DFT results

Si in place of one Ti atom in the top plane of the Si/Ti-terminated C54-TiSi2(131) surface, axes a < b < c | rev-vdW-DF2 | Si height above the topmost atoms of the clean surface: -0.38 Å | Si displacement from the ideal lattice site: 0.33 Å | distance between Si and its nearest Si neighbour: 2.54 Å | d_min(Si–Ti): 2.82 Å | Si Bader charge: -0.18 e | greatest distance moved by a host atom: 0.29 Å